{"formula": "perovskite cell of 8 CaTiO3 units with 4 of its titanium atoms replaced by zirconium", "case": "space group P1, single quasi-random configuration, relaxed stress-free cell, referred to pseudocubic axes a ≤ b ≤ c", "xc": "PBEsol on r²SCAN+rVV10 geometries", "remark": "not checked against measurements", "mean Born effective charge Z*aa of Zr [e]": 6.04, "mean zirconium dynamical effective charge along the b axis [e]": 6.13, "mean cc component of the Born effective charge tensor of Zr [e]": 6.08, "mean Born effective charge Z*aa of O [e]": -2.78, "mean oxygen dynamical effective charge along the b axis [e]": -2.83, "mean cc component of the Born effective charge tensor of O [e]": -2.82}
{"formula": "a (001) superlattice of anatase TiO2 and ZrO2", "case": "1 and 1 cation planes in turn, stress-free, space group C2, the ideal anatase cell's axes a ≤ b", "xc": "PBEsol on r²SCAN+rVV10 geometries", "remark": "not checked against measurements", "mean Born effective charge Z*aa of Zr [e]": 5.34, "mean zirconium dynamical effective charge along the b axis [e]": 5.34, "mean cc component of the Born effective charge tensor of Zr [e]": 5.36, "mean Born effective charge Z*aa of Ti [e]": 6.07, "mean titanium dynamical effective charge along the b axis [e]": 6.07, "mean cc component of the Born effective charge tensor of Ti [e]": 5.26}